DFT results

PBEsol run on Mn5FeSn2 intermetallic in Amm2, orthorhombic finished: density of states within about 0.2 eV of the Fermi level = 0.801 states/eV per atom, spin polarisation near the Fermi level = 19.94 %, largest spin moment on one atom = 1.614 μB
PBEsol run on LaYTa2O8 in P2 finished: hole mass (harmonic mean over directions) = 2.041 m_e
r2SCAN run on Na2GeO3 in Cmc21, orthorhombic, ε_biax = -1.5% in the (001) plane finished: energy relative to the unstrained cell = 2.993 meV/atom, mean in-plane stress, positive in tension = -2.139 GPa
r²SCAN+rVV10 run on tantalum niobium silicide TaNb2Si6 in C222, orthorhombic finished: density of states within about 0.2 eV of the Fermi level = 0.355 states/eV per atom
LDA run on barium strontium niobium oxide BaSrNb2O6 in Fm-3m, cubic finished: density = 6.504 g/cm³, mean distance to the nearest neighbour = 2.173 Å, lattice constant a = 8.029 Å, mean distance from the Nb site to its 6 nearest neighbours = 2.007 Å
LDA run on Ni2CuIn intermetallic in Amm2, orthorhombic finished: density of states within about 0.2 eV of the Fermi level = 0.463 states/eV per atom
PET-OMAD-S (machine-learned potential) run on LaIn3 intermetallic in Pm-3m, cubic finished: bulk modulus = 58 GPa
revPBE run on aluminum gallium oxide AlGaO3 in R32, rhombohedral finished: formation energy = -2.22 eV/atom
rigid-ion Morse (force field) run on rutile GeO2, ε_biax = +2.4% in the (001) plane finished: energy relative to the unstrained cell = 15.31 meV/atom, mean in-plane stress, positive in tension = 10.20 GPa
PBE run on CaCl2 in P42/mnm (remark: doubtful: the result may have an error that comes from the set-up or the analysis) finished: electron effective mass = 0.64 m_e
PBEsol run on NbAg intermetallic in Cmmm, orthorhombic finished: volume = 16.9 Å³/atom
PBEsol run on lanthanum silver oxide LaAgO2 in R-3m, rhombohedral, under 10 GPa pressure finished: static dielectric constant = 10.4